Simulation summary

tetragonal LiMnFe$_{2}$S$_{4}$ (No. 121) by r²SCAN => calculated least direct gap 0.57 eV
ScTaCo4Sn2 (P4/mmm) by r²SCAN => largest atomic moment 1.22 μB, magnetisation 0.40 T, size of the spin polarisation at Fermi level 100 %, lead of parallel spins over the best other order 119 meV per magnetic atom